DFT results

La2CN2O2 (space group P-3m1) by SevenNet-0 (machine-learned potential) → softest optical mode frequency at q = 0 (negative if unstable) 84.14 cm⁻¹